Compound  System  Theory  Remark  Result
tetragonal (P42/nmc) ZrO2 with Ga on 12.5% of the cation sites and compensating vacancies on 3.12% of the O sites  clamped to the polar phase's (001) plane at 0% biaxial strain, in its own lowest orientation, one quasi-random Zr28Ga4O62 cell  r2SCAN+rVV10  the tetragonal cell is distorted, and is tetragonal only on average  ⟨Z*⟩ of Ga 3.32 e; ⟨Z*⟩ of Zr 5.32 e; ⟨Z*⟩ of O -2.62 e
acetylacetonate-loss step Al(C5H7O2)Cl2* → AlCl2* + C5H7O2* on Al3Sc(111) (mixed Al/Sc termination)  acac: acetylacetonate  optB88-vdW//rev-vdW-DF2  the same calculation in rev-vdW-DF2 missed its lab check  Ea from the adsorbed reactant 0.75 eV; transition-state energy referenced to the vapor-phase reactant -1.29 eV
clean Ru(0001)  C atom (in C14H17Ru; bonded to 2 H and C, and to 2 Ru of the surface) of the adsorbed product of the step Ru(EtCp)2 → C14H17Ru* + H* (Ru(EtCp)2 dissociates at a C-H bond of an ethyl's CH3), surface coverage 0.99 nm⁻²  r2SCAN on r2SCAN+rVV10 geometries  the product may have lower forms  ground-state Bader charge of C -0.25 e; final-state partial charge on C from Bader analysis, including the charge of the core hole -1.04 e; ΔN_Bader of the adsorbate (core-hole state minus ground state, overestimates charge transfer) 0.75
scandium-doped AlN, rocksalt phase, doping level 20.8% of cation sites  zero stress, one Al38Sc10N48 special quasirandom structure (SQS)  r2SCAN  the same calculation in r2SCAN+rVV10 missed its lab check  relative energy (wurtzite phase = 0) 224.7 meV per formula unit
non-crystalline SiO2 with 4.1 surface OH groups per square nanometer  reaction Ru(tmm)(CO)3 → Ru(tmm)(CO)2* + CO (Ru(tmm)(CO)3 = tricarbonyl(trimethylenemethane)ruthenium) at a full inhibitor layer of benzotriazole (bound by benzotriazole + OH* → C6H4N3* + H2O; 2.1 per nm²), less one molecule per cell,, slab cell with a surface area of 1.45 nm²  rev-vdW-DF2//r2SCAN+rVV10  not checked against measurements; one patch of a glass that a learned potential made; the reference layer relaxed to a lower form; the slab has a lower form  ΔE_rxn (separated reactants → adsorbed products) 0.96 eV; energy of the separated products relative to the separated reactants 1.20 eV
the reaction Al(N(CH3)2)Cl* → AlCl* + N(CH3)2* on Al-terminated RuAl(100)  -  rev-vdW-DF2  this method puts whole depositions too far uphill  ΔrE for separately adsorbed species 0.72 eV
reaction Mo((CH3)3CN)2(N(CH3)2)2* → Mo((CH3)3CN)(N(CH3)2)2* + (CH3)3CN* on Mo(110) precovered with 3.4 C2H5 per nm²  lateral cell area: 1.75 nm²  harmonic transition-state theory on r2SCAN+rVV10//rev-vdW-DF2  the same calculation in rev-vdW-DF2 missed its lab check on clean surfaces' barriers; may be too fast, as any rise to the separated fragments isn't counted  log10(reaction probability per collision from the gas) at 300 °C, site blocking by the layer ignored 0.0
H-covered Si(001)-2×1  reaction H* + H* → H2(g) (recombinative desorption; both atoms leave one Si atom) with both atoms from the first of two neighbouring top atoms that aren't dimerised (SiH-H and SiH-H), 2.36 nm² cell  ωB97M-V//r2SCAN+rVV10 with a CCSD(T) cluster correction  r2SCAN+rVV10 missed its lab check on barriers  activation barrier 2.12 eV; reverse barrier from the adsorbed products 0.00 eV